Simulation summary

hybrid DFT (HSE06) run on VZn₅ (Cmmm) finished: incompressibility = 101 GPa
hybrid DFT (HSE06) run on Ba2CdWO6 (I4/m), at 4 GPa finished: computed electronic band gap = 4.68 eV
PBEsol+DMFT run on Hf₅NbAu₂ (P-4m2) finished: maximum dynamically screened moment of a d shell in the paramagnetic state = 0.216 Bohr magnetons, largest instantaneous d-shell magnetic moment = 1.778 Bohr magnetons, quasiparticle mass renormalisation = 1.050
PET-OMat-S+D3(BJ) (machine-learned potential) run on Li₄CaBi₂ (R-3m) finished: atomic volume = 21.7 Å³/atom